sapphire (Al₂O₃), yttrium on the aluminum site adjacent to yttrium on the aluminum site, charge +2, spin 1, about C1 symmetry, nucleus: Al with 6 O at 1.83 to 1.98 Å, 1.87 Å from the atom with the most spin by HSE06 => ²⁷Al quadrupolar coupling constant -2.18 MHz, η_EFG 0.09, net unpaired spin inside the atomic Voronoi polyhedron -0.007 electrons, s-projected spin magnetization within the atom's PAW sphere -0.002 electrons, p-orbital spin population in the atom's PAW sphere -0.004 electrons, d contribution to the site's PAW-sphere spin magnetisation -0.001 electrons
wurtzite AlN in P63mc, Y on Al's site next to a vacancy of N, charge +2, spin 1/2, about Cs symmetry, nucleus: Al with 4 N at 1.82 to 2.22 Å, 3.82 Å from the atom with the most spin by HSE06 => ²⁷Al quadrupolar coupling constant 23.3 MHz, η_EFG 0.17, net unpaired spin inside the atomic Voronoi polyhedron 0.051 electrons, s-projected spin magnetization within the atom's PAW sphere -0.001 electrons, p-orbital spin population in the atom's PAW sphere 0.002 electrons, d contribution to the site's PAW-sphere spin magnetisation 0.003 electrons